Computed values

Al3GaN4 [Pm-3m], at 9 GPa; PBEsol; lowest optical phonon at the zone centre (negative if imaginary) 236.2 cm⁻¹
Cr2WMoN4 [Cm]; PET-OMat-S (machine-learned potential); lowest optical phonon at the zone centre (negative if imaginary) 126.9 cm⁻¹
P-aurous bromide, (001) plane strained biaxially by -2.4%; PBE+D3(BJ); lowest optical phonon at the zone centre (negative if imaginary) 21.38 cm⁻¹; mean electronic relative permittivity 6.791; long-wavelength refractive index (mean over directions) 2.606
GeTe (germanium(II) telluride), 2D sheet; SevenNet-l3i5 (machine-learned potential) (remark: doubtful: it relaxed to a cell whose proportions differ from the given one's by over 8%); lowest optical phonon at the zone centre (negative if imaginary) 53.52 cm⁻¹
Sn6Pb2SSe5Te2 [Pm]; PET-OMat-S (machine-learned potential); lowest optical phonon at the zone centre (negative if imaginary) 14.90 cm⁻¹
Bi2MgSnO6 [P4/mmm]; MACE-MPA-0 (machine-learned potential); lowest optical phonon at the zone centre (negative if imaginary) -227.8 cm⁻¹
rhombohedral VGe2Sb [R3m]; PET-OMAD-S (machine-learned potential); lowest optical phonon at the zone centre (negative if imaginary) 88.16 cm⁻¹
CdAl2O4 [Pnma]; MACE-MPA-0 (machine-learned potential); lowest optical phonon at the zone centre (negative if imaginary) -157.2 cm⁻¹
hexagonal MoP (molybdenum monophosphide) [P-6m2], (0001) plane strained biaxially by -1.2%; SevenNet-l3i5 (machine-learned potential); lowest optical phonon at the zone centre (negative if imaginary) 338.1 cm⁻¹
hexagonal ZrP (zirconium monophosphide) [P63/mmc], in the ZrAs lattice; PBEsol; lowest optical phonon at the zone centre (negative if imaginary) 92.90 cm⁻¹
trigonal WTiC [P3m1], pressure: 10 GPa; r2SCAN; lowest optical phonon at the zone centre (negative if imaginary) 190.9 cm⁻¹
SnSi4C5 [R3m]; PBE; lowest optical phonon at the zone centre (negative if imaginary) 99.14 cm⁻¹
CuAu-ordered GaInSb2, [110] axis strained uniaxially by +2%; PBE; lowest optical phonon at the zone centre (negative if imaginary) 43.64 cm⁻¹
rhombohedral InScN2 [R-3m]; MACE-MPA-0 (machine-learned potential); lowest optical phonon at the zone centre (negative if imaginary) 87.82 cm⁻¹
hexagonal Si3P4 [P63]; PET-OMat-S (machine-learned potential); lowest optical phonon at the zone centre (negative if imaginary) 62.69 cm⁻¹
rhombohedral Rh2O3 (dirhodium trioxide) [R-3c]; SevenNet-0+D3(BJ) (machine-learned potential); lowest optical phonon at the zone centre (negative if imaginary) 114.8 cm⁻¹
trigonal AlIn2AsSb2 [P3m1], pressure: 4 GPa; PBEsol; lowest optical phonon at the zone centre (negative if imaginary) 21.46 cm⁻¹
GaN (gallium mononitride); PBE; lowest optical phonon at the zone centre (negative if imaginary) 137.6 cm⁻¹; mean electronic relative permittivity 5.991; long-wavelength refractive index (mean over directions) 2.448; vs observed: electronic permittivity = 5.35 (wurtzite, high-frequency), refractive index = 2.4 (wurtzite, at 555 nm, 300 K)
Ba3Ti2SnO9 [Pmm2]; rigid-ion Morse (force field) (remark: doubtful); lowest optical phonon at the zone centre (negative if imaginary) 95.93 cm⁻¹
NbP [I41md]; PBE; lowest optical phonon at the zone centre (negative if imaginary) 181.9 cm⁻¹
ZnSnCl6, sheet, on the lattice of ZnGeCl6; PBEsol; lowest optical phonon at the zone centre (negative if imaginary) 70.53 cm⁻¹
AuCu3-type Pt3Y; PET-OMat-S (machine-learned potential); lowest optical phonon at the zone centre (negative if imaginary) 110.0 cm⁻¹
InGaSe2, sheet, +1% uniaxial strain along a shortest lattice vector; PBEsol; lowest optical phonon at the zone centre (negative if imaginary) 44.31 cm⁻¹
VS2, sheet, +3% biaxial strain in its plane; PBEsol+U; lowest optical phonon at the zone centre (negative if imaginary) 193.2 cm⁻¹
orthorhombic Zn3Mg2O5 [Imm2]; rigid-ion Morse (force field); lowest optical phonon at the zone centre (negative if imaginary) 79.46 cm⁻¹
rock-salt TiN [Fm-3m], -1% uniaxial strain along [001]; GFN1-xTB (tight binding); lowest optical phonon at the zone centre (negative if imaginary) 280.6 cm⁻¹
trigonal GaCu4Co3 [P3m1]; SevenNet-0 (machine-learned potential); lowest optical phonon at the zone centre (negative if imaginary) 32.13 cm⁻¹
trigonal Mg2HgSeTe2 [P3m1], (0001) plane strained biaxially by +1.2%; PET-OMAD-S+D3(BJ) (machine-learned potential); lowest optical phonon at the zone centre (negative if imaginary) 19.25 cm⁻¹
monoclinic MoHfO4 [Pc]; MACE-MPA-0 (machine-learned potential); lowest optical phonon at the zone centre (negative if imaginary) 100.5 cm⁻¹
vacancy-ordered double perovskite cesium chlorostannate, (001) plane strained biaxially by +1%; PBE; lowest optical phonon at the zone centre (negative if imaginary) 35.39 cm⁻¹; mean electronic relative permittivity 2.681; long-wavelength refractive index (mean over directions) 1.637; vs observed: unstrained Cs2SnCl6 (cubic, Fm-3m): refractive index = 1.672 (at 589 nm)
orthorhombic Mo2TaSi6 [C222]; PET-OMat-S (machine-learned potential); lowest optical phonon at the zone centre (negative if imaginary) 150.8 cm⁻¹
TiSnS3Se [P3m1]; LDA; lowest optical phonon at the zone centre (negative if imaginary) 32.47 cm⁻¹